Computed values

When a (10-11) slab of Co3Cu2 in R-3m (d_slab = 8.5 Å) is calculated with GGA-PBEsol, the work function φ is 4.6 eV. When a (100) slab of MnAu2Ag in I-4m2 (d_slab = 4.0 Å) is calculated with HSEsol, the work function φ is 4.5 eV.